We ran r²SCAN on an O atom (bonded to 1 In, 1 Ga and 1 Zn; 3.13 Å from the defect) at an O vacancy (charge +2; the missing O was bonded to 1 In and 3 Zn; nearest metals Zn at 2.1 Å, In at 2.2 Å, Zn at 2.7 Å, Zn at 2.8 Å and Ga at 3.3 Å) in a-InGaZnO4 at a low density of 5.53 g/cm³ (remark: not checked against measurements; a learned potential made the glass; without the cell's charged background, about 0.2 eV higher per unit of positive charge; with the core hole its sign may differ) and found that its initial-state O 1s binding energy relative to the average for oxygen in the defect-free film is 0.38 eV and its initial-state oxygen 1s core-electron binding energy minus that of the same atom without the defect is 0.51 eV.